Simulation summary

Q: What does r²SCAN+rVV10 give for the reaction AsH3(g) → AsH2* + H* (dissociative adsorption) at two neighbouring atoms of a step's edge (bare Si and bare Si) on 2×1-reconstructed Si(001) with unrebonded SB steps, otherwise H-terminated (4.73 nm² cell) (remark: this method missed its lab check on barriers; a spin crossing wasn't calculated)?
A: The activation energy from the adsorbed state is 0.08 eV, the apparent barrier referenced to separated reactants is -0.55 eV and the activation energy of the reverse reaction is 2.03 eV.

Q: What does optB88-vdW//r²SCAN+rVV10 give for the reaction Ru(cymene)(chd) → Ru(cymene)* + chd (Ru(cymene)(chd) = (1,3-cyclohexadiene)(p-cymene)ruthenium) on amorphous HfO2 with 6.7 OH per nm² (1.19 nm² cell) (remark: r2SCAN+rVV10 missed its lab check on barriers; a lower path may exist; crowded by its periodic images; one patch of a glass that a learned potential made)?
A: The activation barrier from the adsorbed state is 3.15 eV and the transition-state energy referenced to the reactants at infinite separation is 1.55 eV.

Task: estimate the optB88-vdW//r²SCAN+rVV10 result for the reaction Ru(EtCp)(dmpd) → Ru(EtCp)* + dmpd* (Ru(EtCp)(dmpd) = (2,4-dimethylpentadienyl)(ethylcyclopentadienyl)ruthenium) at a full inhibitor layer of butanethiol (bound by BuSH → C4H9S* + ½ H2; 5.6 per nm²), less one molecule per cell, on clean TiN(100) (1.78 nm² cell) (remark: not checked against measurements; from a constrained structure, not a true saddle; its electronic state is in doubt; the inhibitors move aside, over an unknown barrier; the reference layer relaxed to a lower form).
Answer: activation barrier from the adsorbed state 8.59 eV

Task: estimate the rev-vdW-DF2//r²SCAN+rVV10 result for the reaction SiCl4 → SiCl3* + Cl* on clean Ge(100)-p(2×2) with buckled dimers (1.28 nm² cell) (remark: r2SCAN+rVV10 missed its lab check on barriers; a lower path may exist).
Answer: activation barrier from the adsorbed state 0.45 eV and transition-state energy referenced to the reactants at infinite separation 0.06 eV

Q: What does ωB97M-V//r²SCAN+rVV10 give for the ligand transfer F* + SOCl2 → Cl* + SOFCl, which hands Cl to a top Si atom (originally bonded to 3 O and 1 F) on α-cristobalite SiO2(101) with 4.9 F per nm² (1.63 nm² cell) (remark: r2SCAN+rVV10 missed its lab check on barriers)?
A: The activation energy from the adsorbed state is 2.39 eV, the energy of the TS referenced to the separated reactants is 2.03 eV, the reverse activation barrier relative to the adsorbed products is 1.88 eV and the effective barrier including desorption, defined as the largest rise from any state to a later state is 2.39 eV.

Task: estimate the HSE06-D3(BJ)//r²SCAN+rVV10 result for the reaction BH3(g) → BH2* + H* (dissociative adsorption) at the two atoms of one dimer (bare Si and bare Si) on clean Si0.25Ge0.75(001)-(2×1) surface of a layer commensurate with the silicon lattice (−3.0% in-plane strain) (2.36 nm² cell) (remark: r2SCAN+rVV10 missed its lab check on barriers; one random arrangement of the alloy).
Answer: activation energy from the adsorbed state 0.08 eV, apparent barrier referenced to separated reactants -1.98 eV and activation energy of the reverse reaction 0.02 eV

Q: What does ωB97M-V//r²SCAN+rVV10 give for the reaction NH2* + BuNH2 → C4H10N* + NH3 (BuNH2 = butylamine) on amorphous Si3N4 with 4.3 NH2 and 4.3 NH per nm² (1.16 nm² cell) (remark: r2SCAN+rVV10 missed its lab check on barriers; a higher saddle may lie on the way; its edge-sharing tetrahedra may be unusually reactive; one patch of a glass that a learned potential made; the slab has a lower form)?
A: The activation barrier from the adsorbed state is 1.93 eV and the transition-state energy referenced to the reactants at infinite separation is 1.01 eV.

Q: What does HSE06-D3(BJ)//r²SCAN+rVV10 give for the reaction H2(g) + Cl* → H* + HCl(g) (exchange with a surface group; the two bonds swap partners) at a surface Si atom on Cl-passivated Si0.5Ge0.5(001)-(2×1) strained to the Si lattice constant (−2.0%) (2.36 nm² cell) (remark: not checked against measurements; one random arrangement of the alloy)?
A: The activation energy from the adsorbed state is 1.96 eV, the apparent barrier referenced to separated reactants is 1.90 eV and the Ea,rev (from adsorbed products) is 1.38 eV.

Task: estimate the r²SCAN+rVV10 result for the etch step HF(g) → F (on 1 Ga) + H (on 1 O) (HF splitting its H-F bond, starting over Ga and O) on bare amorphous InGaZnO4 (1.16 nm² cell) (remark: not checked against measurements; no saddle was found; one patch of a glass that a learned potential made; the barrier from the intact adsorbed state is unknown).
Answer: Ea from the initial state of the path 0.00 eV

Task: estimate the optB88-vdW//r²SCAN+rVV10 result for the reaction O-H* + Ru(cymene)(chd) → O-Ru(cymene)(chd·H)* (Ru(cymene)(chd) = (1,3-cyclohexadiene)(p-cymene)ruthenium) on Cu2O(100) with bridging OH at an areal density of 5.6/nm², standing in for copper's native oxide (1.43 nm² cell) (remark: r2SCAN+rVV10 missed its lab check on barriers; a lower path may exist; crowded by its periodic images).
Answer: activation barrier from the adsorbed state 1.29 eV

Q: What does HSE06-D3(BJ)//r²SCAN+rVV10 give for the ligand transfer O* + CF4 → O-CF3* + F*, which hands F to a top Zn atom (originally bonded to 3 O) on clean (10-10)-oriented slab of wurtzite ZnO (1.34 nm² cell) (remark: not checked against measurements)?
A: The activation energy from the adsorbed state is 2.52 eV, the energy of the TS referenced to the separated reactants is 2.30 eV, the activation energy of the reverse reaction is 3.77 eV and the overall activation barrier (maximum energy increase from any state to a subsequent one) is 2.52 eV.

Q: What does HSE06-D3(BJ)//r²SCAN+rVV10 give for the reaction O-H* + Ru(C6H6)(chd) → O-Ru(chd)(C6H6·H)* (Ru(C6H6)(chd) = (benzene)(1,3-cyclohexadiene)ruthenium) on a-Ta2O5 with a surface OH coverage of 4.7 per nm² (1.27 nm² cell) (remark: r2SCAN+rVV10 missed its lab check on barriers; a lower path may exist; one patch of a glass that a learned potential made; the slab has a lower form)?
A: The activation barrier from the adsorbed state is 1.66 eV and the transition-state energy referenced to the reactants at infinite separation is 0.17 eV.

Q: What does RPBE//r²SCAN+rVV10 give for the reaction N-AlEt2* + H → N-AlEt* + C2H6 (ligand's removal by a hydrogen atom; following N-H* + AlEt3 → N-AlEt2* + C2H6; the grafted Al is bonded to one N and one NH2 of the surface) on AlN(10-10), with one NH2 on each top Al and one H on each top N (0.93 nm² cell) (remark: not checked against measurements)?
A: The activation energy from the adsorbed state is 0.56 eV, the apparent barrier referenced to separated reactants is 0.66 eV, the Ea,rev (from adsorbed products) is 2.53 eV and the energetic span of the reaction path, desorption included (largest rise from any state to a later one) is 0.66 eV.

Q: What does rev-vdW-DF2 on r²SCAN+rVV10 geometries give for the reaction Si-C + H2 → Si-H + H-C of one molecule with one Si-C bond in amorphous SiBCN network in which 8% of the atoms are hydrogen (simulation cell Si28B24N54C8H10) (at the bond with the lowest transition state found) (remark: barely checked against measurements; the glass is a bond-switching model; this glass's gap and easiest reactions may be those of defects; probably about 0.2 eV too low, to judge by coupled cluster on molecules; the attacked bond doesn't fully break)?
A: The barrier height from the molecule's lowest-energy configuration adjacent to the bond is 1.01 eV.

Task: estimate the r²SCAN on r²SCAN+rVV10 geometries result for the reaction Si-N + H2S → Si-SH + H-N of one molecule with one Si-N bond in hydrogenated amorphous SiCN with 39 atomic percent hydrogen (simulated as Si36N22C28H54) (mean over 3 typical bonds) (remark: barely checked against measurements; the glass is a bond-switching model; probably about 0.2 eV too low, to judge by coupled cluster on molecules; many such bonds gave no path; at some sites the attacked bond doesn't fully break).
Answer: barrier height from the molecule's lowest-energy configuration adjacent to the bond 1.75 eV

Q: What does r²SCAN+rVV10 give for the reaction NH3(g) + CH3* → NH2* + CH4(g) (exchange with a surface group; the molecule's H atom bonds to the surface group's C atom, and the rest of the molecule stays on the surface) at a surface Sc atom next to Ga on (0001) surface of GaN, hydrogen-terminated away from the reaction site (H on three top atoms in four, a neighbouring Ga bears H, 1.05 nm² cell) (remark: not checked against measurements)?
A: The activation energy from the adsorbed state is 0.38 eV, the apparent barrier referenced to separated reactants is -1.66 eV and the Ea,rev (from adsorbed products) is 0.96 eV.